Q: What does HSE06 hybrid DFT give for monoclinic ordered Cs0.5Rb0.5Al3GeSb2 [Pm, no. 6] (temperature: 300) (remark: k-mesh untested)?
A: The lattice contribution to the thermal conductivity at 300 K, maximum over all directions (Boltzmann transport, HSE06) is 0.86 W/m-K, the isotopically pure mean κ_L at 300 K (HSE06, BTE) is 0.86 W/m-K, the lattice thermal conductivity κ_a at 300 K (Boltzmann transport, HSE06 hybrid functional) is 0.84 W/m-K, the b-axis lattice thermal conductivity at 300 K (HSE06, phonon BTE) is 0.85 W/m-K and the κ_L,c (300 K, BTE, HSE06) is 0.86 W/m-K.

Task: estimate the HSE06 hybrid DFT result for Gd2Ge2O7 [Fd-3m] (temperature: 300) (remark: without scattering by spins).
Answer: lattice contribution to the thermal conductivity at 300 K, maximum over all directions (Boltzmann transport, HSE06) 5.97 W/m-K, isotopically pure mean κ_L at 300 K (HSE06, BTE) 6.04 W/m-K, lattice thermal conductivity κ_a at 300 K (Boltzmann transport, HSE06 hybrid functional) 5.97 W/m-K, b-axis lattice thermal conductivity at 300 K (HSE06, phonon BTE) 5.97 W/m-K and κ_L,c (300 K, BTE, HSE06) 5.97 W/m-K

Q: What does HSE06 hybrid DFT give for tetragonal ZnGa2GeN4 [I-42m, no. 121] (temperature: 300, grain: 2)?
A: The lattice contribution to the thermal conductivity at 300 K, maximum over all directions (Boltzmann transport, HSE06) is 92.67 W/m-K, the isotopically pure mean κ_L at 300 K (HSE06, BTE) is 100.07 W/m-K, the 4-phonon scattering normalised by total scattering for heat-transporting modes at 300 K (phonon Boltzmann equation, HSE06 hybrid DFT) is 3.1 %, the phonon mean-free-path at a normalised accumulated thermal conductivity of 0.5 at 300 K (Peierls–Boltzmann equation, HSE06) is 355.5 nm, the lattice thermal conductivity κ_a at 300 K (Boltzmann transport, HSE06 hybrid functional) is 88.82 W/m-K and the b-axis lattice thermal conductivity at 300 K (HSE06, phonon BTE) is 88.82 W/m-K.

Task: estimate the HSE06 hybrid DFT result for trigonal ordered Cd0.5Zn0.5Te0.5S0.5 [P3m1, no. 156] (temperature: 300).
Answer: lattice contribution to the thermal conductivity at 300 K, maximum over all directions (Boltzmann transport, HSE06) 11.52 W/m-K, isotopically pure mean κ_L at 300 K (HSE06, BTE) 11.28 W/m-K, 4-phonon scattering normalised by total scattering for heat-transporting modes at 300 K (phonon Boltzmann equation, HSE06 hybrid DFT) 20.4 %, phonon mean-free-path at a normalised accumulated thermal conductivity of 0.5 at 300 K (Peierls–Boltzmann equation, HSE06) 164.9 nm, lattice thermal conductivity κ_a at 300 K (Boltzmann transport, HSE06 hybrid functional) 11.52 W/m-K and b-axis lattice thermal conductivity at 300 K (HSE06, phonon BTE) 11.52 W/m-K

Q: What does HSE06 hybrid DFT give for monoclinic manganese vanadium fluoride MnV2F6 [C2/m, no. 12] (temperature: 300) (remark: without scattering by spins)?
A: The lattice contribution to the thermal conductivity at 300 K, maximum over all directions (Boltzmann transport, HSE06) is 15.49 W/m-K, the isotopically pure mean κ_L at 300 K (HSE06, BTE) is 9.10 W/m-K, the lattice thermal conductivity κ_a at 300 K (Boltzmann transport, HSE06 hybrid functional) is 6.65 W/m-K, the b-axis lattice thermal conductivity at 300 K (HSE06, phonon BTE) is 15.49 W/m-K and the κ_L,c (300 K, BTE, HSE06) is 5.35 W/m-K.

Task: estimate the HSE06 hybrid DFT result for antifluorite dipotassium monoxide (temperature: 300).
Answer: lattice contribution to the thermal conductivity at 300 K, maximum over all directions (Boltzmann transport, HSE06) 3.70 W/m-K, isotopically pure mean κ_L at 300 K (HSE06, BTE) 3.72 W/m-K, 4-phonon scattering normalised by total scattering for heat-transporting modes at 300 K (phonon Boltzmann equation, HSE06 hybrid DFT) 19.0 %, phonon mean-free-path at a normalised accumulated thermal conductivity of 0.5 at 300 K (Peierls–Boltzmann equation, HSE06) 7.7 nm, lattice thermal conductivity κ_a at 300 K (Boltzmann transport, HSE06 hybrid functional) 3.70 W/m-K and b-axis lattice thermal conductivity at 300 K (HSE06, phonon BTE) 3.70 W/m-K

Task: estimate the HSE06 hybrid DFT result for CdAu2SnS4 [C2/m] (temperature: 300).
Answer: lattice contribution to the thermal conductivity at 300 K, maximum over all directions (Boltzmann transport, HSE06) 5.73 W/m-K, isotopically pure mean κ_L at 300 K (HSE06, BTE) 3.74 W/m-K, 4-phonon scattering normalised by total scattering for heat-transporting modes at 300 K (phonon Boltzmann equation, HSE06 hybrid DFT) 18.6 %, phonon mean-free-path at a normalised accumulated thermal conductivity of 0.5 at 300 K (Peierls–Boltzmann equation, HSE06) 85.0 nm, lattice thermal conductivity κ_a at 300 K (Boltzmann transport, HSE06 hybrid functional) 5.68 W/m-K and b-axis lattice thermal conductivity at 300 K (HSE06, phonon BTE) 3.09 W/m-K

Task: estimate the HSE06 hybrid DFT result for Na2NiO2 [Immm] (temperature: 300).
Answer: lattice contribution to the thermal conductivity at 300 K, maximum over all directions (Boltzmann transport, HSE06) 45.19 W/m-K, isotopically pure mean κ_L at 300 K (HSE06, BTE) 21.54 W/m-K, 4-phonon scattering normalised by total scattering for heat-transporting modes at 300 K (phonon Boltzmann equation, HSE06 hybrid DFT) 12.0 %, phonon mean-free-path at a normalised accumulated thermal conductivity of 0.5 at 300 K (Peierls–Boltzmann equation, HSE06) 34.9 nm, lattice thermal conductivity κ_a at 300 K (Boltzmann transport, HSE06 hybrid functional) 9.38 W/m-K and b-axis lattice thermal conductivity at 300 K (HSE06, phonon BTE) 45.19 W/m-K

Q: What does HSE06 hybrid DFT give for tetragonal ordered Ga0.75Al0.25N [I-42m, no. 121]?
A: The lattice contribution to the thermal conductivity at 300 K, maximum over all directions (Boltzmann transport, HSE06) is 123.08 W/m-K.

Task: estimate the HSE06 hybrid DFT result for tetragonal lithium copper vanadium sulfide LiCu2VS4 [P-42m, no. 111] (temperature: 300).
Answer: lattice contribution to the thermal conductivity at 300 K, maximum over all directions (Boltzmann transport, HSE06) 7.87 W/m-K, isotopically pure mean κ_L at 300 K (HSE06, BTE) 6.49 W/m-K, 4-phonon scattering normalised by total scattering for heat-transporting modes at 300 K (phonon Boltzmann equation, HSE06 hybrid DFT) 16.5 %, phonon mean-free-path at a normalised accumulated thermal conductivity of 0.5 at 300 K (Peierls–Boltzmann equation, HSE06) 64.8 nm, lattice thermal conductivity κ_a at 300 K (Boltzmann transport, HSE06 hybrid functional) 7.87 W/m-K and b-axis lattice thermal conductivity at 300 K (HSE06, phonon BTE) 7.87 W/m-K

Task: estimate the HSE06 hybrid DFT result for monoclinic ordered In0.25Ga0.75N [Cm, no. 8].
Answer: lattice contribution to the thermal conductivity at 300 K, maximum over all directions (Boltzmann transport, HSE06) 99.38 W/m-K

Task: estimate the HSE06 hybrid DFT result for NdVO4 [P21/c] (temperature: 300).
Answer: lattice contribution to the thermal conductivity at 300 K, maximum over all directions (Boltzmann transport, HSE06) 2.24 W/m-K, isotopically pure mean κ_L at 300 K (HSE06, BTE) 2.10 W/m-K, 4-phonon scattering normalised by total scattering for heat-transporting modes at 300 K (phonon Boltzmann equation, HSE06 hybrid DFT) 9.8 %, phonon mean-free-path at a normalised accumulated thermal conductivity of 0.5 at 300 K (Peierls–Boltzmann equation, HSE06) 9.1 nm, lattice thermal conductivity κ_a at 300 K (Boltzmann transport, HSE06 hybrid functional) 1.89 W/m-K and b-axis lattice thermal conductivity at 300 K (HSE06, phonon BTE) 2.18 W/m-K

Task: estimate the HSE06 hybrid DFT result for Mg6TiO8 [Fm-3m] (temperature: 300).
Answer: lattice contribution to the thermal conductivity at 300 K, maximum over all directions (Boltzmann transport, HSE06) 11.47 W/m-K, isotopically pure mean κ_L at 300 K (HSE06, BTE) 11.67 W/m-K, 4-phonon scattering normalised by total scattering for heat-transporting modes at 300 K (phonon Boltzmann equation, HSE06 hybrid DFT) 4.4 %, phonon mean-free-path at a normalised accumulated thermal conductivity of 0.5 at 300 K (Peierls–Boltzmann equation, HSE06) 41.2 nm, lattice thermal conductivity κ_a at 300 K (Boltzmann transport, HSE06 hybrid functional) 11.47 W/m-K and b-axis lattice thermal conductivity at 300 K (HSE06, phonon BTE) 11.47 W/m-K

Task: estimate the HSE06 hybrid DFT result for hexagonal zinc aluminum zirconium nitride ZnAl3ZrN5 [P6_3mc, no. 186].
Answer: lattice contribution to the thermal conductivity at 300 K, maximum over all directions (Boltzmann transport, HSE06) 39.53 W/m-K

Q: What does HSE06 hybrid DFT give for 2H-carborundum (temperature: 300)?
A: The lattice contribution to the thermal conductivity at 300 K, maximum over all directions (Boltzmann transport, HSE06) is 554.06 W/m-K, the isotopically pure mean κ_L at 300 K (HSE06, BTE) is 602.13 W/m-K, the 4-phonon scattering normalised by total scattering for heat-transporting modes at 300 K (phonon Boltzmann equation, HSE06 hybrid DFT) is 1.3 %, the phonon mean-free-path at a normalised accumulated thermal conductivity of 0.5 at 300 K (Peierls–Boltzmann equation, HSE06) is 1119.5 nm, the lattice thermal conductivity κ_a at 300 K (Boltzmann transport, HSE06 hybrid functional) is 554.06 W/m-K and the b-axis lattice thermal conductivity at 300 K (HSE06, phonon BTE) is 554.06 W/m-K.
Experiment gives SiC (6H, P63mc) a thermal conductivity of 4.9 W/(cm K) (in the basal plane, 298 K).

Task: estimate the HSE06 hybrid DFT result for tetragonal zinc beryllium sulfide ZnBeS2 [I-42d, no. 122] (temperature: 300).
Answer: lattice contribution to the thermal conductivity at 300 K, maximum over all directions (Boltzmann transport, HSE06) 21.30 W/m-K, isotopically pure mean κ_L at 300 K (HSE06, BTE) 22.22 W/m-K, 4-phonon scattering normalised by total scattering for heat-transporting modes at 300 K (phonon Boltzmann equation, HSE06 hybrid DFT) 7.1 %, phonon mean-free-path at a normalised accumulated thermal conductivity of 0.5 at 300 K (Peierls–Boltzmann equation, HSE06) 247.1 nm, lattice thermal conductivity κ_a at 300 K (Boltzmann transport, HSE06 hybrid functional) 21.30 W/m-K and b-axis lattice thermal conductivity at 300 K (HSE06, phonon BTE) 21.30 W/m-K

Task: estimate the HSE06 hybrid DFT result for rhombohedral IrBO3 [R-3c, no. 167] (temperature: 300).
Answer: lattice contribution to the thermal conductivity at 300 K, maximum over all directions (Boltzmann transport, HSE06) 87.80 W/m-K, isotopically pure mean κ_L at 300 K (HSE06, BTE) 85.74 W/m-K, 4-phonon scattering normalised by total scattering for heat-transporting modes at 300 K (phonon Boltzmann equation, HSE06 hybrid DFT) 2.8 %, phonon mean-free-path at a normalised accumulated thermal conductivity of 0.5 at 300 K (Peierls–Boltzmann equation, HSE06) 194.3 nm, lattice thermal conductivity κ_a at 300 K (Boltzmann transport, HSE06 hybrid functional) 87.80 W/m-K and b-axis lattice thermal conductivity at 300 K (HSE06, phonon BTE) 87.80 W/m-K

Task: estimate the HSE06 hybrid DFT result for LiTaIrAl [F-43m] (temperature: 300).
Answer: lattice contribution to the thermal conductivity at 300 K, maximum over all directions (Boltzmann transport, HSE06) 41.25 W/m-K, isotopically pure mean κ_L at 300 K (HSE06, BTE) 41.58 W/m-K, Γ_4ph/Γ_total of heat-carrying phonons (HSE06, 300 K) 5 %, phonon mean-free-path at a normalised accumulated thermal conductivity of 0.5 at 300 K (Peierls–Boltzmann equation, HSE06) 161.0 nm, lattice thermal conductivity κ_a at 300 K (Boltzmann transport, HSE06 hybrid functional) 41.25 W/m-K and b-axis lattice thermal conductivity at 300 K (HSE06, phonon BTE) 41.25 W/m-K

Q: What does HSE06 hybrid DFT give for PtSnO4 [Pnma] (temperature: 300)?
A: The lattice contribution to the thermal conductivity at 300 K, maximum over all directions (Boltzmann transport, HSE06) is 102.68 W/m-K, the isotopically pure mean κ_L at 300 K (HSE06, BTE) is 50.62 W/m-K, the 4-phonon scattering normalised by total scattering for heat-transporting modes at 300 K (phonon Boltzmann equation, HSE06 hybrid DFT) is 4.0 %, the phonon mean-free-path at a normalised accumulated thermal conductivity of 0.5 at 300 K (Peierls–Boltzmann equation, HSE06) is 146.1 nm, the lattice thermal conductivity κ_a at 300 K (Boltzmann transport, HSE06 hybrid functional) is 34.96 W/m-K and the b-axis lattice thermal conductivity at 300 K (HSE06, phonon BTE) is 102.68 W/m-K.

Task: estimate the HSE06 hybrid DFT result for monoclinic Sr4Si4C3 [P2_1, no. 4] (temperature: 300).
Answer: lattice contribution to the thermal conductivity at 300 K, maximum over all directions (Boltzmann transport, HSE06) 1.05 W/m-K, isotopically pure mean κ_L at 300 K (HSE06, BTE) 0.74 W/m-K, 4-phonon scattering normalised by total scattering for heat-transporting modes at 300 K (phonon Boltzmann equation, HSE06 hybrid DFT) 15.6 %, phonon mean-free-path at a normalised accumulated thermal conductivity of 0.5 at 300 K (Peierls–Boltzmann equation, HSE06) 9.7 nm, lattice thermal conductivity κ_a at 300 K (Boltzmann transport, HSE06 hybrid functional) 1.05 W/m-K and b-axis lattice thermal conductivity at 300 K (HSE06, phonon BTE) 0.58 W/m-K

Q: What does HSE06 hybrid DFT give for tetragonal cesium copper oxide CsCuO [I4/mmm, no. 139] (temperature: 300)?
A: The lattice contribution to the thermal conductivity at 300 K, maximum over all directions (Boltzmann transport, HSE06) is 0.88 W/m-K, the isotopically pure mean κ_L at 300 K (HSE06, BTE) is 0.87 W/m-K, the 4-phonon scattering normalised by total scattering for heat-transporting modes at 300 K (phonon Boltzmann equation, HSE06 hybrid DFT) is 14.9 %, the phonon mean-free-path at a normalised accumulated thermal conductivity of 0.5 at 300 K (Peierls–Boltzmann equation, HSE06) is 9.0 nm, the lattice thermal conductivity κ_a at 300 K (Boltzmann transport, HSE06 hybrid functional) is 0.86 W/m-K and the b-axis lattice thermal conductivity at 300 K (HSE06, phonon BTE) is 0.86 W/m-K.

Q: What does HSE06 hybrid DFT give for trigonal Si4C4O [P-3m1, no. 164] (temperature: 300)?
A: The lattice contribution to the thermal conductivity at 300 K, maximum over all directions (Boltzmann transport, HSE06) is 246.43 W/m-K, the isotopically pure mean κ_L at 300 K (HSE06, BTE) is 228.86 W/m-K, the 4-phonon scattering normalised by total scattering for heat-transporting modes at 300 K (phonon Boltzmann equation, HSE06 hybrid DFT) is 6.6 %, the phonon mean-free-path at a normalised accumulated thermal conductivity of 0.5 at 300 K (Peierls–Boltzmann equation, HSE06) is 287.7 nm, the lattice thermal conductivity κ_a at 300 K (Boltzmann transport, HSE06 hybrid functional) is 246.43 W/m-K and the b-axis lattice thermal conductivity at 300 K (HSE06, phonon BTE) is 246.43 W/m-K.

Task: estimate the HSE06 hybrid DFT result for monoclinic gallium titanium oxide Ga4TiO8 [C2/m, no. 12].
Answer: lattice contribution to the thermal conductivity at 300 K, maximum over all directions (Boltzmann transport, HSE06) 17.26 W/m-K

Q: What does HSE06 hybrid DFT give for orthorhombic barium nickel trioxide (BaNiO3) [Pnma, no. 62]?
A: The lattice contribution to the thermal conductivity at 300 K, maximum over all directions (Boltzmann transport, HSE06) is 38.90 W/m-K.